PBEsol run on hexagonal HfPdBi [P6̄2m, no. 189] finished: average DOS within approximately ±0.4 eV of the Fermi level = 0.621 states/eV per atom
vdW-DF2 run on tetragonal CaCu₄Si₃ [P4/mmm, no. 123], substitutional antimony on the silicon site (SbSi) (5-fold site), 1 out of 12 (remark: doubtful: it includes the strain energy of another functional's geometry) finished: substitution energy E_sub = 0.16 eV
r2SCAN-L run on orthorhombic Si₈C₇Ge [Pmm2, no. 25], substitutional boron on the carbon site (BC) (site 2 of 5), 1 out of 14 finished: average DOS within approximately ±0.4 eV of the Fermi level = 0.023 states/eV per atom
r2SCAN run on trigonal HfNi₂As₂ [P3̄m1, no. 164] finished: formation energy = -0.63 eV per atom